Calculations on a neutral chromium vacancy defect in Cr2C in Pnnm (at the Cr-rich extreme) with DFT (r2SCAN) yield a unrelaxed formation energy of 2.48 eV and a change of net moment of 2.9 μB.

Calculations on the (11-2) surface of TaWO5 in C2/c (ending in O over O, O and Ta2W2O4, from the bulk band edges) with r2SCAN+U yield an electron affinity of 5.19 eV.

With DFT (r2SCAN), we obtain for a (101)-oriented surface of SrAu4Cd2 in I4/mmm (2 Au termination above Cd) a tensile surface stress averaged over directions of 0.8 N/m.

With r2SCAN+U, we obtain for a (10-14)-oriented surface of BaCe(CO3)2F in R-3m (O termination above 2 O (out of CO2), half a plane of C, C (out of CO2), 2 O, F and O) a moment within spheres of topmost atoms (Ce) of 0.94 μB.

With DFT (r2SCAN), we obtain for a (010)-oriented surface of CuV6O15 in P-1 (Cu termination above 2 O, Cu, 2 O, 3 O, O, 2 V, 2 O and V and, on the other side, 2 O termination above 3 O) a mean surface energy of 0.51 J/m² and a mean tensile surface stress averaged over directions of -0.1 N/m.

Calculations on a randomly substituted solid solution of Ge0.738Si0.262O2 in P42/mnm with DFT (r2SCAN) yield a volume of 8.9 Å³ per atom.

Calculations on a (001)-oriented surface of IrNb3S8 in C2/c (S termination above 2 S) with r2SCAN+rVV10 yield a surface energy of 0.20 J/m².

Calculations on a chlorine substitutional on fluorine in rutile MgF2 (in the growth regime where the defect forms most readily) with r2SCAN with HSE06 band edges yield a formation energy with Fermi level in mid gap of 1.30 eV.

Calculations on an indium substitutional on cadmium in stannite Cu2CdSnS4 in I-42m with DD-RSH-CAM yield a transition level above valence band (+1/0) of 1.66 eV and a transition level below conduction band (+1/0) of 0.01 eV.

Calculations on cobalt at an interstitial site in InAs (in the growth regime where the defect forms most readily) with r2SCAN+rVV10 with HSE06 band edges (remark: further charges may be stable) yield a formation energy with Fermi level at valence band top (charge +3) of 1.97 eV, a formation energy with Fermi level at valence band top (charge +2) of 1.26 eV and a formation energy with Fermi level at valence band top (charge +1) of 1.31 eV.

Calculations on a pair made of a fluorine substitutional on oxygen and a fluorine substitutional on oxygen in bromellite (BeO) with PBE0 (remark: F_O–F_O(-3) may not be converged) yield a transition level above valence band (-2/-3) of 8.93 eV.

With r2SCAN with HSE06 band edges, we obtain for a magnesium substitutional on copper in Cu10Te4S13 in Cm (Wyckoff position 4b at (0.21, 0.25, 0.5), most favourable chemical potential limit for the defect) (remark: further charges may be stable) a formation energy with Fermi level in mid gap of 0.70 eV.